Computed values

Compound & Space group & Theory & Result \\
\hline
V2Cr2C3 & C2/m & r2SCAN & rms vibrational amplitude of C in the a direction at 298 K 0.061 Å; r.m.s. amplitude of vibration of carbon parallel to the b axis at 298 K 0.057 Å; root mean square atomic displacement (C, ∥ c, 298 K) 0.061 Å \\
La2ReO5 & #87 & r2SCAN & root mean square atomic displacement (La, ∥ c, 298 K) 0.072 Å; rms displacement of La perpendicular to c at 298 K 0.071 Å; root mean square atomic displacement (Re, ∥ c, 298 K) 0.054 Å; rms displacement of Re perpendicular to c at 298 K 0.061 Å; root mean square atomic displacement (O, ∥ c, 298 K) 0.091 Å; rms displacement of O perpendicular to c at 298 K 0.080 Å \\
Na2RuO3 & #15 & r2SCAN & rms vibrational amplitude of Na in the a direction at 298 K 0.095 Å; r.m.s. amplitude of vibration of sodium parallel to the b axis at 298 K 0.098 Å; root mean square atomic displacement (Na, ∥ c, 298 K) 0.094 Å; rms vibrational amplitude of Ru in the a direction at 298 K 0.057 Å; r.m.s. amplitude of vibration of ruthenium parallel to the b axis at 298 K 0.056 Å; root mean square atomic displacement (Ru, ∥ c, 298 K) 0.062 Å \\
La3Re2O10 & C2/m & r2SCAN & rms vibrational amplitude of La in the a direction at 298 K 0.081 Å; r.m.s. amplitude of vibration of lanthanum parallel to the b axis at 298 K 0.071 Å; root mean square atomic displacement (La, ∥ c, 298 K) 0.082 Å; rms vibrational amplitude of Re in the a direction at 298 K 0.057 Å; r.m.s. amplitude of vibration of rhenium parallel to the b axis at 298 K 0.058 Å; root mean square atomic displacement (Re, ∥ c, 298 K) 0.065 Å \\
AgCuHgGeS4 & #82 & r2SCAN & root mean square atomic displacement (Ag, ∥ c, 298 K) 0.181 Å; rms displacement of Ag perpendicular to c at 298 K 0.163 Å; root mean square atomic displacement (Cu, ∥ c, 298 K) 0.136 Å; rms displacement of Cu perpendicular to c at 298 K 0.141 Å; root mean square atomic displacement (Hg, ∥ c, 298 K) 0.175 Å; rms displacement of Hg perpendicular to c at 298 K 0.150 Å \\
Rb2K2HgSb2 & #166 & r²SCAN+rVV10 & root mean square atomic displacement (Sb, ∥ c, 298 K) 0.148 Å; rms displacement of Sb perpendicular to c at 298 K 0.176 Å \\
BaNd2In2O7 & P42/mnm & r2SCAN & root mean square atomic displacement (Ba, ∥ c, 298 K) 0.087 Å; rms displacement of Ba perpendicular to c at 298 K 0.097 Å; root mean square atomic displacement (Nd, ∥ c, 298 K) 0.065 Å; rms displacement of Nd perpendicular to c at 298 K 0.070 Å; root mean square atomic displacement (In, ∥ c, 298 K) 0.071 Å; rms displacement of In perpendicular to c at 298 K 0.059 Å \\
Ba3Nb16O23 & #65 & r2SCAN & rms vibrational amplitude of Ba in the a direction at 298 K 0.082 Å; r.m.s. amplitude of vibration of barium parallel to the b axis at 298 K 0.082 Å; root mean square atomic displacement (Ba, ∥ c, 298 K) 0.081 Å; rms vibrational amplitude of Nb in the a direction at 298 K 0.055 Å; r.m.s. amplitude of vibration of niobium parallel to the b axis at 298 K 0.054 Å; root mean square atomic displacement (Nb, ∥ c, 298 K) 0.050 Å \\
pucherite (BiVO4) & - & r2SCAN & rms vibrational amplitude of O in the a direction at 298 K 0.104 Å; r.m.s. amplitude of vibration of oxygen parallel to the b axis at 298 K 0.105 Å; root mean square atomic displacement (O, ∥ c, 298 K) 0.104 Å \\
Ba3Sb2O6 & #2 & r2SCAN & rms vibrational amplitude of Ba in the a direction at 298 K 0.120 Å; r.m.s. amplitude of vibration of barium parallel to the b axis at 298 K 0.112 Å; root mean square atomic displacement (Ba, ∥ c, 298 K) 0.121 Å; rms vibrational amplitude of Sb in the a direction at 298 K 0.101 Å; r.m.s. amplitude of vibration of antimony parallel to the b axis at 298 K 0.099 Å; root mean square atomic displacement (Sb, ∥ c, 298 K) 0.106 Å \\
CuAlTeS & #24 & r2SCAN & rms vibrational amplitude of Cu in the a direction at 298 K 0.139 Å; r.m.s. amplitude of vibration of copper parallel to the b axis at 298 K 0.133 Å; root mean square atomic displacement (Cu, ∥ c, 298 K) 0.127 Å; rms vibrational amplitude of Al in the a direction at 298 K 0.097 Å; r.m.s. amplitude of vibration of aluminum parallel to the b axis at 298 K 0.103 Å; root mean square atomic displacement (Al, ∥ c, 298 K) 0.097 Å \\
Dy3CuSnSe7 & #173 & r2SCAN & root mean square atomic displacement (Se, ∥ c, 298 K) 0.111 Å; rms displacement of Se perpendicular to c at 298 K 0.100 Å \\
La2BiInO7 & #74 & r2SCAN & rms vibrational amplitude of La in the a direction at 298 K 0.070 Å; r.m.s. amplitude of vibration of lanthanum parallel to the b axis at 298 K 0.077 Å; root mean square atomic displacement (La, ∥ c, 298 K) 0.074 Å; rms vibrational amplitude of Bi in the a direction at 298 K 0.055 Å; r.m.s. amplitude of vibration of bismuth parallel to the b axis at 298 K 0.056 Å; root mean square atomic displacement (Bi, ∥ c, 298 K) 0.057 Å \\
Y3SbO7 & #2 & r2SCAN & rms vibrational amplitude of Y in the a direction at 298 K 0.062 Å; r.m.s. amplitude of vibration of yttrium parallel to the b axis at 298 K 0.066 Å; root mean square atomic displacement (Y, ∥ c, 298 K) 0.066 Å; rms vibrational amplitude of Sb in the a direction at 298 K 0.049 Å; r.m.s. amplitude of vibration of antimony parallel to the b axis at 298 K 0.054 Å; root mean square atomic displacement (Sb, ∥ c, 298 K) 0.050 Å \\
CsMgPO4 & #14 & r2SCAN & rms vibrational amplitude of P in the a direction at 298 K 0.094 Å; r.m.s. amplitude of vibration of phosphorus parallel to the b axis at 298 K 0.106 Å; root mean square atomic displacement (P, ∥ c, 298 K) 0.100 Å; rms vibrational amplitude of O in the a direction at 298 K 0.140 Å; r.m.s. amplitude of vibration of oxygen parallel to the b axis at 298 K 0.156 Å; root mean square atomic displacement (O, ∥ c, 298 K) 0.163 Å \\
Sr3Ga3NbSi2O14 & P321 & r2SCAN & root mean square atomic displacement (Sr, ∥ c, 298 K) 0.084 Å; rms displacement of Sr perpendicular to c at 298 K 0.088 Å; root mean square atomic displacement (Ga, ∥ c, 298 K) 0.070 Å; rms displacement of Ga perpendicular to c at 298 K 0.076 Å; root mean square atomic displacement (Nb, ∥ c, 298 K) 0.064 Å; rms displacement of Nb perpendicular to c at 298 K 0.074 Å \\